First-principles data

We ran r²SCAN+rVV10 on the band of the Si-O stretch of OH bonded to Si (mixed with the motion of the slab's own bonds; the lower in wavenumber of 2 such; one mode per cell) at the reacting site before the step O-Hf(C5H5)(NMe2)2* → O-HfH(C5H5)(NMe2)* + MeN=CH2 (earlier: HfCp(NMe2)3 binds at O-H and loses NMe2 as HNMe2) on hydroxylated α-cristobalite SiO₂(101) (single silanols, 4.9 OH/nm²) (cell covering 1.6 square nanometres) (remark: not checked against measurements) and found that its surface-normal component of the infrared intensity per cell is 29 km/mol.

We ran DFT-PBEsol on the band of the symmetric Al-C stretch of CH3 bonded to Al (mixed with the rock of CH3 bonded to Al; one mode per cell) at the reacting site after the step Si-H* + AlMe3 → Si-AlMe2* + CH4 on H-terminated Si(100)-(2×1) (one H per dimer atom) (cell covering 1.2 square nanometres) (remark: not checked against measurements; the product may have lower forms) and found that its surface-normal component of the infrared intensity per cell is 9.8 km/mol.

When the band of the N-H stretch of hydrogen-bonded NH2 bonded to two Si (the higher in wavenumber of 2 such; one mode per cell) at the reacting site before the step N-MoF5* + N2H4 → N-MoF4(NHNH2)* + HF (earlier: MoF6 binds at N-H and loses F as HF; one surface proton had also moved) on β-Si₃N₄(0001) with 6.0 NH₂/nm² and 6.0 NH/nm² (cell covering 1.5 square nanometres) is calculated with r²SCAN+rVV10 (remark: not checked against measurements), the surface-normal component of the infrared intensity per cell is 150 km/mol.

We ran DFT-PBEsol on the band of the Al-O stretch of OH bonded to two Al (mixed with the bend of OH bonded to two Al; motion of the slab's own bonds; 5 modes per cell) at the reacting site before the step O-H* + O-HfCl3* → (O)2HfCl2* + HCl (earlier: HfCl4 binds at O-H and loses Cl as HCl) on hydroxyl-terminated α-Al₂O₃(0001) (15.3 μ-OH/nm²) (cell covering 1.4 square nanometres) (remark: not checked against measurements; less sure, as it couples to atoms that were held; rough, from few k-points) and found that its I_IR per cell (in-plane, x + y) is 930 km/mol.